Simulation summary

[transition-state theory on rev-vdW-DF2//r2SCAN+rVV10 (no better than guessing on published processes)] TiN(111), with a full layer of O in the places of the next N, and H on one O in three versus methylated amorphous SiO2 (a model of SiOCH), with 2.8 Si-CH3 and 1.4 OH per nm², initial uptake of bis(ethylcyclopentadienyl)ruthenium with no inhibitor, precursor at 10 Pa (remark: this method missed its lab check on sticking probabilities; first steps on ideal surfaces, not a film's selectivity; one patch of a glass that a learned potential made; the limits are for a further step that takes 1 s or no time; the slab may have a lower form; this approach missed its lab check on selectivity; uptake on SiOCH may be too high; uptake on oxidised TiN is rough): lower limit of log10 of the uptake rate on oxidized TiN over that on SiOCH at 150 °C = 1.0, upper limit of log10 of the uptake rate on oxidised TiN over that on SiOCH at 150 °C = 4
[r2SCAN-D4//ωB97X-D3(BJ)] the gas-phase dissociation FeI2(CO)3 → FeI2(CO)2 + CO (remark: not checked against measurements; a ground state's spin is unsure): dissociation energy at 0 K = 0.87 eV